With r²SCAN, we obtain for neutral Mo_Nb (next to 6 Se) in orthorhombic MoNbSSe3 (Pmm2, orthorhombic) (24-atom cell) a density of states within about 0.4 eV of the Fermi level of 0.420 states/eV per atom.